When the gas-phase reaction SiPh(OMe)3 → SiHPh(OMe)2 + HCHO is calculated with r2SCAN-D4//PBE0-D3(BJ) (remark: not checked against measurements), the single-step barrier height in enthalpy at 298 K is 289.7 kJ/mol. We ran PBEsol ΔSCF on r2SCAN+rVV10 geometries on an N atom (bonded to 3 C, and to Hf of the surface) of intact adsorbed NEt3 on hydroxylated monoclinic HfO2(-111), with 2.3 terminal OH and 2.3 bridging OH per nm² (coverage 0.76 per nm²) (remark: its lab check passed, but had no case like this) and found that its N 1s core-level binding energy (CLBE, from the surface's pre-adsorption vacuum level, aligned to one measured peak) is 404.68 eV. When the gas-phase ion-pair formation e⁻ + GaMe2(NC4H8) → GaMe(NC4H8)⁺ + CH3⁻ + e⁻ (ligand: pyrrolidino) is calculated with r2SCAN-D4//ωB97X-D3(BJ) (remark: not checked against measurements), the thermodynamic threshold energy at 0 K is 9.19 eV. When butanethiol adsorbed on Mo(110), with half a layer of O in threefold hollows (2×1) (1.12 nm² cell) is calculated with r2SCAN+rVV10, the d_min(S_molecule–Mo_surface) is 2.59 angstrom and the Q_Bader(adsorbate) is 0.12 e. We ran a collision-limit estimate on CCSD(T)//PBE0-D3(BJ) on the gas-phase reaction ZnCl(acac) → Zn(acac) + Cl (acac: acetylacetonato) (remark: not checked against measurements) and found that its upper bound on log10(k∞/s⁻¹) at 200 °C is -32.3, its upper bound on log10(k∞/s⁻¹) at 300 °C is -23.7 and its upper bound on log10(k∞/s⁻¹) at 400 °C is -17.6. When the aqueous conversion of [Hf(HO2)(O2)(OH)3(H2O)]²⁻ (distorted pentagonal bipyramidal, singlet, ligand bound by 3 O, protonated at O) to [Hf(HO2)(O2)(OH)3]²⁻ (trigonal prismatic, singlet, ligand bound by 3 O, protonated at O) (balanced by liquid water; ligand, in any protonation state: peroxide) is calculated with ωB97M-V/SMD//B3LYP-D4 with no outer waters (remark: not checked against measurements), the ΔG° at 25 °C is -3.5 kJ/mol. We ran ωB97M-V//ωB97X-D3(BJ) on gaseous TaCl4(OSiH3) (name: tetrachloro(siloxo)tantalum) and found that its ΔE for cation relaxation from the neutral equilibrium structure is -1.15 eV and its ΔE for anion relaxation from the neutral equilibrium structure is -0.34 eV. When Mo((CH3)3CN)2(N(CH3)2)2 adsorbed on Si-terminated Mo3Si(110) is calculated with RPBE//rev-vdW-DF2 (remark: the same calculation in rev-vdW-DF2 missed its lab check), the adsorption energy, with more negative values meaning stronger binding is 0.25 eV and the E_f (vs. Mo(s), CH4(g), NH3(g), H2(g)) is 13.23 eV.